Relaxed structures from a DFT study of the etch step *Ga + *OH + HF(g) + NH3(g) → *Ga-F + H2O(g) + NH3(g) (HF turning OH into H2O, with NH3 as the proton's relay) on hydroxylated β-Ga2O3(010), with 5.8 terminal OH and 5.8 bridging OH per nm²

They can include metastable forms, forms that only their symmetry keeps from distorting, and reference structures, such as a clean host or a free molecule. Many lattices were held, and may come from another functional. Learned potentials proposed many of the starting structures, and made any amorphous part.

A slab (1 F, 48 Ga, 36 H, 1 N and 88 O atoms), relaxed in r2SCAN+rVV10 with the first 64 atoms held:
174
Lattice="11.595 0 0 -2.9132 11.8541 0 0 0 27.5" pbc="T T F"
H 0.086 2.013 6
H 5.876 2.017 6.003
H 3.481 5.823 6.08
H 9.279 5.826 6.08
H 0.776 6.104 6.14
H 6.575 6.106 6.142
H 3.143 9.469 6.338
H 8.938 9.467 6.337
O 2.661 6.245 6.365
O 8.458 6.245 6.366
O -0.102 5.953 6.536
O 5.697 5.956 6.537
O 2.764 10.25 6.752
O 8.56 10.249 6.751
O -0.211 1.915 6.909
O 5.583 1.913 6.912
H -0.789 7.461 7.334
H 5.008 7.463 7.335
H 4.661 0.448 7.402
H 10.461 0.448 7.402
H -1.98 11.414 7.382
H 3.818 11.414 7.382
H 4.384 3.201 7.571
H 10.173 3.206 7.567
Ga 0.117 4.928 8.009
Ga 5.914 4.929 8.009
Ga 2.827 6.977 7.999
Ga 8.624 6.977 8
O 1.466 0.061 8.066
O 7.263 0.061 8.067
O -1.32 7.886 8.054
O 4.477 7.888 8.054
O 1.3 11.826 8.139
O 7.098 11.827 8.137
O 1.547 3.789 8.156
O 7.344 3.789 8.156
O 4.306 3.982 8.152
O 10.102 3.982 8.155
O 1.374 8.075 8.207
O 7.172 8.075 8.207
Ga 1.709 9.922 8.244
Ga 7.506 9.922 8.243
Ga 1.116 1.959 8.26
Ga 6.912 1.959 8.261
Ga 2.921 4.041 9.534
Ga 8.717 4.042 9.535
Ga 4.236 1.048 9.645
Ga 10.034 1.049 9.644
O 2.686 2.036 9.598
O 8.483 2.036 9.598
O 0.06 5.902 9.586
O 5.857 5.903 9.587
O 2.857 5.961 9.554
O 8.654 5.961 9.555
Ga -0.029 7.827 9.558
Ga 5.768 7.827 9.558
O 0.17 9.835 9.603
O 5.967 9.835 9.604
Ga -1.381 10.825 9.586
Ga 4.416 10.825 9.586
O 2.834 9.941 9.747
O 8.632 9.941 9.747
O 0.026 1.931 9.768
O 5.823 1.93 9.769
O -1.292 7.896 11.049
O 1.548 3.853 11.136
O 7.337 3.859 11.141
O 4.143 3.983 11.079
O 9.939 3.977 11.061
Ga -0.036 4.833 11.074
Ga 5.754 4.854 11.098
Ga 2.902 6.997 11.081
Ga 8.701 7.004 11.079
O 4.512 7.882 11.055
O 1.326 8.006 11.141
O 7.125 8.008 11.15
O 4.282 0.039 11.187
O 10.072 0.046 11.198
Ga 1.329 1.881 11.224
Ga 7.124 1.882 11.22
Ga 1.55 9.981 11.211
Ga 7.353 9.988 11.222
O -1.4 11.818 11.157
O 4.392 11.822 11.155
Ga 2.987 4.047 12.627
Ga 8.767 4.056 12.587
O 0.031 5.896 12.582
O 5.827 5.887 12.633
O 2.821 5.975 12.615
O 8.608 5.976 12.609
Ga -0.12 7.811 12.579
Ga 5.685 7.81 12.588
Ga 4.35 1.065 12.721
Ga 10.15 1.063 12.75
O 2.774 2.05 12.656
O 8.564 2.059 12.655
O 0.102 9.801 12.657
O 5.912 9.801 12.664
O 2.722 9.911 12.736
Ga -1.473 10.807 12.707
Ga 4.33 10.793 12.693
O 0.17 1.928 12.75
O 5.952 1.96 12.756
O 8.516 9.922 12.76
O 10.046 4.002 14.039
O 4.408 7.898 14.049
O 1.624 3.902 14.149
O 4.214 4 14.139
Ga 0.052 4.858 14.096
Ga 2.824 6.992 14.147
O -1.392 7.851 14.056
O 4.316 0.017 14.242
Ga 7.23 1.904 14.223
O 7.413 3.919 14.199
Ga 5.814 4.856 14.168
Ga 8.611 6.959 14.166
O 1.254 7.976 14.171
O 7.051 7.954 14.208
Ga 1.461 9.951 14.224
O 4.376 11.822 14.23
O 10.101 0.044 14.292
Ga 1.434 1.89 14.253
Ga 7.26 9.971 14.255
O -1.418 11.816 14.261
O 2.815 2.09 15.61
O 8.568 2.122 15.602
Ga 8.972 3.993 15.594
O 0.093 5.945 15.603
Ga -0.267 7.855 15.56
Ga 5.527 7.859 15.565
O 0.079 9.724 15.647
O 5.878 9.726 15.647
O 0.057 2.008 15.651
Ga 3.021 4.027 15.701
O 5.884 5.939 15.693
O 8.669 5.919 15.714
O 2.878 5.999 15.709
Ga 4.278 1.03 15.786
O 5.921 1.962 15.779
O 2.778 9.869 15.753
O 8.57 9.889 15.784
Ga -1.385 10.823 15.817
Ga 4.415 10.818 15.782
Ga 10.046 1.084 15.851
H 0.148 2.762 16.263
H 0.674 5.529 16.275
H 5.382 5.526 16.428
H 9.232 6.411 16.381
H 3.409 6.499 16.396
H 6.507 1.564 16.464
H 2.227 10.282 16.456
H 8.013 10.307 16.484
H 5.049 3.43 16.816
F 1.451 4.126 16.891
O 9.959 3.808 17.132
O 4.304 3.975 17.114
O -1.295 7.534 17.079
O 4.49 7.58 17.087
O 4.449 0.014 17.309
O 10.277 0.016 17.314
O 4.41 11.829 17.306
H -1.726 8.318 17.434
H 4.064 8.373 17.425
O -1.328 11.679 17.443
H 10.319 4.643 17.45
H 0.674 11.558 17.627
H -2.253 11.825 17.713
H 3.563 11.722 17.765
H 6.51 11.754 17.759
H 2.288 1.451 18.026
H 3.373 2.808 18.121
H 1.774 3.046 18.128
N 2.483 2.37 18.476
H 2.481 2.288 19.487

A slab (1 F, 48 Ga, 36 H, 1 N and 88 O atoms), relaxed in r2SCAN+rVV10 with the first 64 atoms held:
174
Lattice="11.595 0 0 -2.9132 11.8541 0 0 0 27.5" pbc="T T F"
H 0.086 2.013 6
H 5.876 2.017 6.003
H 3.481 5.823 6.08
H 9.279 5.826 6.08
H 0.776 6.104 6.14
H 6.575 6.106 6.142
H 3.143 9.469 6.338
H 8.938 9.467 6.337
O 2.661 6.245 6.365
O 8.458 6.245 6.366
O -0.102 5.953 6.536
O 5.697 5.956 6.537
O 2.764 10.25 6.752
O 8.56 10.249 6.751
O -0.211 1.915 6.909
O 5.583 1.913 6.912
H -0.789 7.461 7.334
H 5.008 7.463 7.335
H 4.661 0.448 7.402
H 10.461 0.448 7.402
H -1.98 11.414 7.382
H 3.818 11.414 7.382
H 4.384 3.201 7.571
H 10.173 3.206 7.567
Ga 0.117 4.928 8.009
Ga 5.914 4.929 8.009
Ga 2.827 6.977 7.999
Ga 8.624 6.977 8
O 1.466 0.061 8.066
O 7.263 0.061 8.067
O -1.32 7.886 8.054
O 4.477 7.888 8.054
O 1.3 11.826 8.139
O 7.098 11.827 8.137
O 1.547 3.789 8.156
O 7.344 3.789 8.156
O 4.306 3.982 8.152
O 10.102 3.982 8.155
O 1.374 8.075 8.207
O 7.172 8.075 8.207
Ga 1.709 9.922 8.244
Ga 7.506 9.922 8.243
Ga 1.116 1.959 8.26
Ga 6.912 1.959 8.261
Ga 2.921 4.041 9.534
Ga 8.717 4.042 9.535
Ga 4.236 1.048 9.645
Ga 10.034 1.049 9.644
O 2.686 2.036 9.598
O 8.483 2.036 9.598
O 0.06 5.902 9.586
O 5.857 5.903 9.587
O 2.857 5.961 9.554
O 8.654 5.961 9.555
Ga -0.029 7.827 9.558
Ga 5.768 7.827 9.558
O 0.17 9.835 9.603
O 5.967 9.835 9.604
Ga -1.381 10.825 9.586
Ga 4.416 10.825 9.586
O 2.834 9.941 9.747
O 8.632 9.941 9.747
O 0.026 1.931 9.768
O 5.823 1.93 9.769
O 1.55 3.852 11.134
O 7.336 3.86 11.141
O 4.147 3.978 11.078
O 9.939 3.978 11.063
Ga -0.035 4.832 11.073
Ga 5.755 4.853 11.095
Ga 2.904 6.999 11.079
Ga 8.7 7.003 11.08
O -1.292 7.892 11.05
O 4.512 7.885 11.053
O 1.327 8.003 11.139
O 7.125 8.01 11.149
O 4.284 0.039 11.188
O 10.071 0.051 11.199
Ga 1.329 1.879 11.223
Ga 7.122 1.882 11.223
Ga 1.55 9.98 11.212
Ga 7.353 9.993 11.221
O -1.398 11.817 11.158
O 4.389 11.823 11.156
Ga 2.99 4.044 12.618
Ga 8.765 4.058 12.589
O 0.031 5.888 12.585
O 5.824 5.891 12.627
O 2.826 5.97 12.609
O 8.601 5.976 12.611
Ga -0.117 7.805 12.578
Ga 5.688 7.817 12.583
Ga 4.352 1.059 12.727
Ga 10.146 1.07 12.749
O 2.777 2.048 12.656
O 8.559 2.063 12.655
O 0.105 9.795 12.653
O 5.912 9.81 12.663
O 2.723 9.907 12.737
Ga -1.467 10.802 12.707
Ga 4.327 10.798 12.696
O 0.171 1.929 12.75
O 5.948 1.965 12.761
O 8.517 9.926 12.758
O 10.034 3.998 14.045
O 4.408 7.9 14.041
O 1.619 3.9 14.135
Ga 0.041 4.848 14.099
Ga 2.831 6.985 14.142
O -1.385 7.839 14.057
O 4.32 0.008 14.244
Ga 1.437 1.874 14.25
Ga 7.224 1.91 14.231
O 7.403 3.92 14.207
O 4.21 4.012 14.15
Ga 5.812 4.864 14.158
Ga 8.609 6.965 14.167
O 1.26 7.96 14.166
O 7.052 7.968 14.198
Ga 1.46 9.939 14.226
O 4.363 11.83 14.233
O 10.102 0.058 14.293
Ga 7.262 9.986 14.253
O -1.411 11.806 14.263
O 0.07 2.018 15.648
O 2.829 2.099 15.598
O 8.563 2.122 15.599
Ga 8.965 3.997 15.605
O 0.106 5.924 15.611
Ga -0.258 7.839 15.562
Ga 5.531 7.882 15.551
O 0.078 9.705 15.626
O 5.867 9.741 15.643
Ga 2.961 4.024 15.662
O 8.675 5.928 15.713
O 2.908 5.991 15.705
O 5.916 5.968 15.671
Ga 4.257 1 15.801
O 5.894 1.976 15.81
O 2.774 9.86 15.76
O 8.558 9.891 15.778
Ga -1.385 10.805 15.823
Ga 4.4 10.828 15.787
Ga 10.053 1.099 15.858
H 0.281 2.68 16.334
H 0.665 5.492 16.294
H 5.461 5.59 16.443
H 9.237 6.418 16.383
H 3.438 6.5 16.39
H 6.485 1.549 16.479
H 2.214 10.271 16.459
H 8.014 10.318 16.484
H 5.08 3.352 16.737
F 1.509 4.107 16.906
O 4.383 3.955 17.078
O -1.279 7.523 17.084
O 4.504 7.561 17.078
O 9.884 3.81 17.175
O 7.283 0.004 17.297
O 10.271 0.015 17.306
O 1.518 11.828 17.308
H 4.065 8.34 17.433
H 10.264 4.635 17.495
H -1.676 8.313 17.465
O -1.252 11.607 17.451
H 0.631 11.6 17.64
H 0.782 0.038 17.744
H 3.53 11.721 17.763
H 6.508 11.771 17.761
H 3.867 3.387 17.89
H 2.752 1.756 18.325
N 2.994 2.652 18.749
H 2.145 3.214 18.731
H 3.284 2.49 19.707

A slab (1 F, 48 Ga, 36 H, 1 N and 88 O atoms), relaxed in r2SCAN+rVV10 with the first 64 atoms held:
174
Lattice="11.595 0 0 -2.9132 11.8541 0 0 0 27.5" pbc="T T F"
H 0.086 2.013 6
H 5.876 2.017 6.003
H 3.481 5.823 6.08
H 9.279 5.826 6.08
H 0.776 6.104 6.14
H 6.575 6.106 6.142
H 3.143 9.469 6.338
H 8.938 9.467 6.337
O 2.661 6.245 6.365
O 8.458 6.245 6.366
O -0.102 5.953 6.536
O 5.697 5.956 6.537
O 2.764 10.25 6.752
O 8.56 10.249 6.751
O -0.211 1.915 6.909
O 5.583 1.913 6.912
H -0.789 7.461 7.334
H 5.008 7.463 7.335
H 4.661 0.448 7.402
H 10.461 0.448 7.402
H -1.98 11.414 7.382
H 3.818 11.414 7.382
H 4.384 3.201 7.571
H 10.173 3.206 7.567
Ga 0.117 4.928 8.009
Ga 5.914 4.929 8.009
Ga 2.827 6.977 7.999
Ga 8.624 6.977 8
O 1.466 0.061 8.066
O 7.263 0.061 8.067
O -1.32 7.886 8.054
O 4.477 7.888 8.054
O 1.3 11.826 8.139
O 7.098 11.827 8.137
O 1.547 3.789 8.156
O 7.344 3.789 8.156
O 4.306 3.982 8.152
O 10.102 3.982 8.155
O 1.374 8.075 8.207
O 7.172 8.075 8.207
Ga 1.709 9.922 8.244
Ga 7.506 9.922 8.243
Ga 1.116 1.959 8.26
Ga 6.912 1.959 8.261
Ga 2.921 4.041 9.534
Ga 8.717 4.042 9.535
Ga 4.236 1.048 9.645
Ga 10.034 1.049 9.644
O 2.686 2.036 9.598
O 8.483 2.036 9.598
O 0.06 5.902 9.586
O 5.857 5.903 9.587
O 2.857 5.961 9.554
O 8.654 5.961 9.555
Ga -0.029 7.827 9.558
Ga 5.768 7.827 9.558
O 0.17 9.835 9.603
O 5.967 9.835 9.604
Ga -1.381 10.825 9.586
Ga 4.416 10.825 9.586
O 2.834 9.941 9.747
O 8.632 9.941 9.747
O 0.026 1.931 9.768
O 5.823 1.93 9.769
O -1.293 7.895 11.046
O 4.509 7.883 11.05
O 7.343 3.849 11.136
O 1.547 3.85 11.142
O 4.15 3.976 11.059
O 9.949 3.969 11.053
Ga -0.034 4.836 11.072
Ga 5.762 4.844 11.086
Ga 2.899 7.002 11.079
Ga 8.699 7.005 11.077
O 1.327 8.014 11.142
O 7.127 8.01 11.147
O 10.076 0.048 11.196
O 4.276 0.052 11.2
Ga 1.328 1.873 11.229
Ga 7.122 1.872 11.225
Ga 1.55 9.993 11.22
Ga 7.352 9.989 11.225
O -1.404 11.815 11.165
O 4.396 11.816 11.161
Ga 2.992 4.045 12.589
Ga 8.78 4.045 12.57
O 0.04 5.906 12.576
O 5.858 5.89 12.604
O 2.814 5.965 12.605
O 8.623 5.965 12.603
Ga -0.122 7.826 12.573
Ga 5.68 7.81 12.582
Ga 10.156 1.064 12.745
O 2.773 2.061 12.67
O 8.571 2.057 12.669
O 0.097 9.808 12.665
O 5.903 9.795 12.663
Ga -1.478 10.815 12.728
Ga 4.325 10.798 12.712
Ga 4.35 1.061 12.754
O 0.175 1.936 12.762
O 5.961 1.944 12.759
O 2.707 9.931 12.75
O 8.51 9.927 12.765
O 4.288 4 14.043
O 10.091 4.002 14.019
O 4.407 7.839 14.033
O -1.421 7.862 14.041
Ga 0.084 4.893 14.095
Ga 5.875 4.884 14.145
Ga 2.806 6.982 14.146
Ga 8.593 6.964 14.149
Ga 7.214 1.89 14.25
O 1.643 3.921 14.199
O 7.452 3.918 14.177
O 1.222 7.936 14.168
O 7.038 7.944 14.199
O 4.288 0.045 14.295
O 10.085 0.032 14.274
Ga 1.433 1.9 14.276
Ga 1.453 9.974 14.259
Ga 7.247 9.957 14.262
O -1.429 11.829 14.285
O 4.386 11.818 14.254
Ga 8.987 3.989 15.524
Ga -0.289 7.862 15.528
O 2.815 2.168 15.629
Ga 3.201 4.022 15.575
O 0.087 5.937 15.646
Ga 5.492 7.853 15.575
O 0.062 9.707 15.618
O 5.86 9.709 15.643
O 2.82 9.787 15.632
O 0.042 1.968 15.681
O 5.907 2 15.734
O 8.582 2.155 15.655
O 5.898 5.928 15.68
O 8.657 5.9 15.702
O 2.837 5.953 15.706
Ga 10.024 1.024 15.84
O 8.56 9.878 15.771
Ga -1.386 10.819 15.846
Ga 4.379 10.798 15.813
Ga 4.26 1.051 15.866
H -0.021 2.755 16.253
H -0.429 5.439 16.332
H 5.401 5.468 16.406
H 3.463 6.447 16.351
H 9.183 6.376 16.394
H 6.458 1.65 16.468
H 2.457 9.567 16.537
H 8.017 10.264 16.498
O 10.303 4.068 16.904
O 4.431 7.49 17.047
O 4.208 4.288 17.107
O -1.246 7.541 17.12
O 10.191 0.003 17.327
O 4.355 11.82 17.311
O 4.469 0.283 17.476
H 4.537 3.475 17.505
H 1.669 6.242 17.54
H 3.912 8.208 17.451
H -1.651 8.339 17.48
O -1.245 11.527 17.495
H 3.485 11.712 17.739
H 6.4 11.726 17.723
H 0.849 0.11 17.762
H 9.983 3.948 17.803
H 0.693 11.839 17.81
F 2.399 9 18.004
H 0.321 6.96 18.194
H 1.867 7.927 18.185
N 1.338 6.844 18.297
H 1.567 6.413 19.186

A slab (1 F, 48 Ga, 36 H, 1 N and 88 O atoms), relaxed in r2SCAN+rVV10 with the first 64 atoms held:
174
Lattice="11.595 0 0 -2.9132 11.8541 0 0 0 27.5" pbc="T T F"
H 0.086 2.013 6
H 5.876 2.017 6.003
H 3.481 5.823 6.08
H 9.279 5.826 6.08
H 0.776 6.104 6.14
H 6.575 6.106 6.142
H 3.143 9.469 6.338
H 8.938 9.467 6.337
O 2.661 6.245 6.365
O 8.458 6.245 6.366
O -0.102 5.953 6.536
O 5.697 5.956 6.537
O 2.764 10.25 6.752
O 8.56 10.249 6.751
O -0.211 1.915 6.909
O 5.583 1.913 6.912
H -0.789 7.461 7.334
H 5.008 7.463 7.335
H 4.661 0.448 7.402
H 10.461 0.448 7.402
H -1.98 11.414 7.382
H 3.818 11.414 7.382
H 4.384 3.201 7.571
H 10.173 3.206 7.567
Ga 0.117 4.928 8.009
Ga 5.914 4.929 8.009
Ga 2.827 6.977 7.999
Ga 8.624 6.977 8
O 1.466 0.061 8.066
O 7.263 0.061 8.067
O -1.32 7.886 8.054
O 4.477 7.888 8.054
O 1.3 11.826 8.139
O 7.098 11.827 8.137
O 1.547 3.789 8.156
O 7.344 3.789 8.156
O 4.306 3.982 8.152
O 10.102 3.982 8.155
O 1.374 8.075 8.207
O 7.172 8.075 8.207
Ga 1.709 9.922 8.244
Ga 7.506 9.922 8.243
Ga 1.116 1.959 8.26
Ga 6.912 1.959 8.261
Ga 2.921 4.041 9.534
Ga 8.717 4.042 9.535
Ga 4.236 1.048 9.645
Ga 10.034 1.049 9.644
O 2.686 2.036 9.598
O 8.483 2.036 9.598
O 0.06 5.902 9.586
O 5.857 5.903 9.587
O 2.857 5.961 9.554
O 8.654 5.961 9.555
Ga -0.029 7.827 9.558
Ga 5.768 7.827 9.558
O 0.17 9.835 9.603
O 5.967 9.835 9.604
Ga -1.381 10.825 9.586
Ga 4.416 10.825 9.586
O 2.834 9.941 9.747
O 8.632 9.941 9.747
O 0.026 1.931 9.768
O 5.823 1.93 9.769
O -1.295 7.887 11.047
O 4.503 7.892 11.045
O 1.546 3.845 11.138
O 7.343 3.851 11.142
O 4.151 3.967 11.052
O 9.948 3.972 11.056
Ga -0.033 4.837 11.074
Ga 5.759 4.838 11.078
Ga 2.899 7.002 11.081
Ga 8.693 7.001 11.082
O 1.327 8.011 11.148
O 7.125 8.017 11.145
O 4.28 0.044 11.195
O 10.071 0.05 11.197
Ga 1.326 1.87 11.227
Ga 7.124 1.875 11.229
Ga 1.553 9.987 11.224
Ga 7.353 9.993 11.221
O -1.399 11.813 11.164
O 4.394 11.819 11.161
Ga 2.991 4.035 12.581
Ga 8.785 4.045 12.579
O 0.051 5.901 12.582
O 5.85 5.909 12.579
O 2.817 5.953 12.599
O 8.614 5.963 12.611
Ga -0.129 7.818 12.579
Ga 5.669 7.824 12.578
Ga 4.358 1.056 12.745
Ga 10.15 1.064 12.748
O 2.777 2.049 12.673
O 8.569 2.063 12.679
O 0.1 9.796 12.667
O 5.893 9.807 12.666
Ga -1.472 10.813 12.725
Ga 4.32 10.818 12.718
O 0.174 1.926 12.759
O 5.966 1.937 12.758
O 2.713 9.931 12.765
O 8.509 9.937 12.76
O 4.312 3.999 14.008
O 10.091 3.997 14.023
O -1.409 7.852 14.042
O 4.371 7.856 14.029
Ga 0.093 4.878 14.1
Ga 5.885 4.92 14.118
O 1.658 3.904 14.176
O 7.438 3.915 14.204
Ga 2.804 6.924 14.162
Ga 8.594 6.967 14.16
O 1.259 7.938 14.194
O 7.032 7.953 14.173
Ga 7.237 9.955 14.25
O 4.278 0.021 14.272
O 10.065 0.033 14.279
Ga 1.429 1.903 14.273
Ga 7.202 1.913 14.276
Ga 1.462 9.946 14.262
O -1.431 11.826 14.286
O 4.36 11.841 14.265
Ga 9.013 4.006 15.549
Ga 3.268 3.986 15.565
O 0.12 5.935 15.63
O 5.917 5.983 15.646
Ga -0.282 7.831 15.554
Ga 5.467 7.851 15.558
O 0.056 9.684 15.611
O 5.836 9.696 15.638
O 5.856 1.943 15.738
O 0.044 1.989 15.663
O 2.802 2.164 15.668
O 8.585 2.165 15.679
O 2.871 5.861 15.71
O 8.663 5.901 15.708
Ga 4.23 1.012 15.842
Ga 10.038 1.036 15.844
O 2.754 9.928 15.824
O 8.532 9.858 15.752
Ga -1.411 10.772 15.815
Ga 4.41 10.837 15.824
H 5.645 2.821 16.176
H 0 2.755 16.265
H -0.339 5.438 16.354
H 5.48 5.426 16.357
H 3.402 6.398 16.39
H 9.202 6.415 16.388
H 8.011 10.285 16.476
H 2.195 10.374 16.514
O 4.697 4.038 16.79
O 10.348 4.049 16.901
O 4.328 7.558 17.009
H 7.243 0.871 17.122
O -1.344 7.505 17.052
H 3.781 8.324 17.216
O 1.369 11.782 17.302
O 4.594 11.819 17.344
O 7.39 11.853 17.312
H -1.725 8.289 17.461
O -1.287 11.457 17.482
H 0.437 11.65 17.595
H 4.639 3.788 17.749
H 6.503 11.691 17.682
H 0.804 0.03 17.759
H 10.054 4.121 17.814
H 5.147 0.451 18.825
F 4.886 3.263 19.234
H 6.624 0.785 19.441
H 5.265 2.245 19.404
N 5.635 0.979 19.565
H 5.353 0.627 20.473

A slab (1 F, 48 Ga, 36 H, 1 N and 88 O atoms), relaxed in r2SCAN+rVV10 with the first 64 atoms held:
174
Lattice="11.595 0 0 -2.9132 11.8541 0 0 0 27.5" pbc="T T F"
H 0.086 2.013 6
H 5.876 2.017 6.003
H 3.481 5.823 6.08
H 9.279 5.826 6.08
H 0.776 6.104 6.14
H 6.575 6.106 6.142
H 3.143 9.469 6.338
H 8.938 9.467 6.337
O 2.661 6.245 6.365
O 8.458 6.245 6.366
O -0.102 5.953 6.536
O 5.697 5.956 6.537
O 2.764 10.25 6.752
O 8.56 10.249 6.751
O -0.211 1.915 6.909
O 5.583 1.913 6.912
H -0.789 7.461 7.334
H 5.008 7.463 7.335
H 4.661 0.448 7.402
H 10.461 0.448 7.402
H -1.98 11.414 7.382
H 3.818 11.414 7.382
H 4.384 3.201 7.571
H 10.173 3.206 7.567
Ga 0.117 4.928 8.009
Ga 5.914 4.929 8.009
Ga 2.827 6.977 7.999
Ga 8.624 6.977 8
O 1.466 0.061 8.066
O 7.263 0.061 8.067
O -1.32 7.886 8.054
O 4.477 7.888 8.054
O 1.3 11.826 8.139
O 7.098 11.827 8.137
O 1.547 3.789 8.156
O 7.344 3.789 8.156
O 4.306 3.982 8.152
O 10.102 3.982 8.155
O 1.374 8.075 8.207
O 7.172 8.075 8.207
Ga 1.709 9.922 8.244
Ga 7.506 9.922 8.243
Ga 1.116 1.959 8.26
Ga 6.912 1.959 8.261
Ga 2.921 4.041 9.534
Ga 8.717 4.042 9.535
Ga 4.236 1.048 9.645
Ga 10.034 1.049 9.644
O 2.686 2.036 9.598
O 8.483 2.036 9.598
O 0.06 5.902 9.586
O 5.857 5.903 9.587
O 2.857 5.961 9.554
O 8.654 5.961 9.555
Ga -0.029 7.827 9.558
Ga 5.768 7.827 9.558
O 0.17 9.835 9.603
O 5.967 9.835 9.604
Ga -1.381 10.825 9.586
Ga 4.416 10.825 9.586
O 2.834 9.941 9.747
O 8.632 9.941 9.747
O 0.026 1.931 9.768
O 5.823 1.93 9.769
O -1.292 7.895 11.045
O 4.507 7.886 11.049
O 1.547 3.847 11.14
O 7.346 3.845 11.137
O 4.151 3.973 11.054
O 9.951 3.965 11.051
Ga -0.034 4.834 11.071
Ga 5.765 4.836 11.074
Ga 2.9 7.003 11.082
Ga 8.698 7.006 11.076
O 1.33 8.016 11.144
O 7.128 8.015 11.145
O 10.078 0.048 11.197
O 4.276 0.054 11.204
Ga 1.33 1.869 11.228
Ga 7.125 1.865 11.227
Ga 1.557 9.997 11.223
Ga 7.352 9.991 11.225
O -1.4 11.813 11.166
O 4.399 11.811 11.166
Ga 2.989 4.044 12.576
Ga 8.787 4.038 12.569
O 0.045 5.907 12.573
O 5.864 5.899 12.578
O 2.81 5.963 12.608
O 8.626 5.959 12.598
Ga -0.118 7.826 12.569
Ga 5.678 7.817 12.58
Ga 10.159 1.058 12.749
O 2.779 2.06 12.679
O 8.576 2.054 12.676
O 0.103 9.804 12.67
O 5.898 9.797 12.667
Ga -1.472 10.814 12.729
Ga 4.327 10.81 12.732
Ga 4.358 1.06 12.765
O 0.178 1.93 12.76
O 5.973 1.929 12.754
O 2.711 9.936 12.759
O 8.512 9.932 12.764
O 4.297 4.025 14.018
O 10.104 4.003 14.013
O 4.402 7.819 14.037
O -1.417 7.86 14.033
Ga 0.095 4.897 14.093
Ga 5.893 4.897 14.109
Ga 8.598 6.958 14.144
O 1.65 3.92 14.189
O 7.459 3.919 14.179
Ga 2.806 6.953 14.167
O 1.234 7.926 14.181
O 7.046 7.943 14.181
O 4.278 0.04 14.307
O 10.075 0.027 14.278
Ga 1.424 1.899 14.278
Ga 7.219 1.888 14.27
Ga 1.463 9.971 14.265
Ga 7.255 9.952 14.263
O -1.429 11.827 14.286
O 4.367 11.819 14.29
Ga 3.23 3.997 15.545
Ga 9.013 3.99 15.522
Ga -0.29 7.859 15.524
O 5.82 2.019 15.616
O 0.098 5.939 15.649
O 5.932 5.948 15.644
Ga 5.495 7.854 15.569
O 0.069 9.701 15.625
O 5.864 9.695 15.629
O 0.024 1.967 15.669
O 2.785 2.171 15.66
O 8.584 2.166 15.664
O 2.858 5.901 15.739
O 8.67 5.894 15.695
O 2.825 9.785 15.651
O 8.565 9.878 15.78
Ga -1.381 10.816 15.846
Ga 4.238 1.038 15.885
Ga 10.008 1.013 15.851
Ga 4.393 10.797 15.854
H -0.031 2.751 16.247
H 5.795 2.777 16.228
H -0.415 5.436 16.335
H 5.485 5.473 16.386
H 3.478 6.418 16.377
H 9.198 6.386 16.381
H 2.432 9.613 16.542
H 8.022 10.293 16.495
O 4.542 4.063 16.913
O 10.327 4.075 16.907
O 4.435 7.457 17.046
O -1.309 7.546 17.082
O 7.309 11.838 17.325
H -1.768 8.338 17.388
O 4.522 0.249 17.467
H 3.932 8.173 17.47
O -1.228 11.547 17.484
O 4.521 11.586 17.46
H 1.529 6.227 17.628
H 6.429 11.685 17.718
H 0.851 0.102 17.754
H 4.273 3.797 17.797
H 10.002 3.951 17.803
H 0.77 11.773 17.827
H 3.633 11.831 17.771
F 2.363 8.965 18.08
H 0.196 6.999 18.221
H 1.828 8.009 18.237
N 1.203 6.855 18.362
H 1.373 6.43 19.266
